Computed values

Crystal	Space group	Functional	Heat of formation [eV/atom]
RbSrI3	R3c	vdW-DF3-opt2	-1.63